Within DFT (r2SCAN), BeGaAl2GeN5 (space group C222_1) is found to have a total magnetic moment per atom of 0.00 μB per atom.
BiB3S6 (space group P6_3/m) was studied in hybrid DFT (HSE06), where its calculated E_gap equals 2.63 eV.
Within MS2, Hf2Ta4Rh5Ir2Sb7 (space group C2) is found to have a heat of formation of -0.61 eV atom⁻¹.
Na2HfO3 (space group R-3) was studied in r²SCAN+rVV10, where its total magnetic moment per atom equals 0.00 μB per atom.
Within DFT (r2SCAN), Zn8Al7SbAs8S8 (space group R3m) is found to have a calculated E_gap of 0.73 eV.
Cs2VSbSeS4 (space group Pnma) was studied in r²SCAN+rVV10, where its V/N equals 33.9 Å³ per atom.
Within r²SCAN+rVV10, SrBi2Se4 (space group Pnma) is found to have a heat of formation of -0.99 eV atom⁻¹.
Within DFT (r2SCAN), Cr4AlB5 (space group Cmcm) is found to have a ρ of 5.53 g cm⁻³, an energy relative to the most stable decomposition products of 30 meV atom⁻¹, a cohesive energy (E_coh) of 5.21 eV atom⁻¹ and a total DOS at the Fermi energy of 0.41 per eV per atom.
Cr3N4 (space group P-3m1) was studied in DFT (r2SCAN), where its maximum atomic magnetic moment μ_max equals 2.10 μB, its magnetization equals 0.00 T, its spin polarization ratio at the Fermi energy (absolute value) equals 0.00 % and its energy advantage of parallel spin alignment over the best alternative arrangement equals -262 meV per magnetic atom.
BiBeSiBO6 (space group Pca2_1) was studied in hybrid DFT (HSE06), where its calculated minimum direct energy gap equals 5.40 eV.
half-Heusler NiZnSb (111) was studied in RPBE, where its carbon adsorption energy calculated with the RPBE functional equals 3.83 eV, its *CH3 adsorption energy ΔE from RPBE equals 0.68 eV and its difference in adsorption energy (C minus CH3) calculated with the RPBE functional equals 3.15 eV.
TiTa3Pt8 (011) (space group Amm2) was studied in DFT (r2SCAN), where its surface formation energy equals 2.16 J m-2.